Within r²SCAN+rVV10, MoOCl4 adsorbed on a full inhibitor layer of acetylacetone (enol) (bound by Hacac + OH* → C5H7O2* + H2O; 3.6 per nm²) on amorphous Al2O3 with 7.2 OH per nm² (1.11 nm² cell) (remark: one patch of a glass that a learned potential made; the adsorbed precursor is ionized, so this holds only at about one per cell; the slab has a lower form) is found to have a shortest distance from the molecule's Cl to an inhibitor's H of 2.90 Å, a height of the precursor's Mo above the undisturbed layer's top heavy atom of 1.1 Å and a net Bader charge of the adsorbed molecule of -0.54 e.